When orthorhombic MnTl₂FCl₃ (Immm, No. 71) is calculated with CHGNet 0.3.0 (machine-learned potential) (remark: not the ground state), the G_VRH is 4.70 GPa, the VRH Young's modulus is 13.05 GPa, the VRH Poisson's ratio is 0.387, the isotropic aggregate VP is 2.200 km/s, the polycrystalline transverse sound velocity is 0.944 km/s and the Debye temperature (elastic) is 106.6 K.
We ran HSE06+D3 on orthorhombic C₂Cl₄N₃P (Cmcm, No. 63) and found that its lattice parameter a is 7.291 Å, its unit cell dimension b is 12.88 Å, its lattice constant c is 8.769 Å, its ρ is 1.927 g/cc, its ⟨dNN⟩ is 1.553 Å and its minimum first-shell distance around N is 1.306 Å.
We ran PBEsol+DMFT on rhombohedral Ni₄CoCu₃O₈ (nickel cobalt copper oxide) (R3̄m, No. 166) and found that its largest local d moment surviving at long times in the paramagnet is 1.634 μ_B and its max. d-shell μ_inst is 1.762 μ_B.
When cubic Sc₄C₃ (scandium carbide) (I4̄3d, No. 220) ((110)-plane biaxial strain: -0.8%) is calculated with DFT (PBEsol), the strain-induced change in total energy is 1.351 meV/atom and the average in-plane stress (tensile positive) is -2.049 GPa.
We ran HSE06 hybrid DFT on MnRh2Sb (I4/mmm) and found that its volume is 15.3 Å3/atom.
When trigonal V₃TiSi₂C₆ (P3m1, No. 156) is calculated with BEEF-vdW (remark: doubtful: the average over energy may be far from the value at the Fermi level itself, and can even change the other way), the density of electronic states g(E) within roughly 0.4 eV on either side of the Fermi level is 0.440 states/eV per atom.
We ran SOGGA on rhombohedral CdBa₂B₂O₆ (R3̄m, No. 166) and found that its volume is 13.3 Å3/atom.
When tetragonal Ta-V compound TaV₇ (I4/mmm, No. 139) (12 GPa) is calculated with r2SCAN meta-GGA, the lattice parameter a is 4.198 Å, the lattice constant c is 11.92 Å, the ρ is 8.497 g/cc, the ⟨dNN⟩ is 2.546 Å, the minimum first-shell distance around Ta is 2.608 Å and the first-shell Ta bond distance (max.) is 2.608 Å.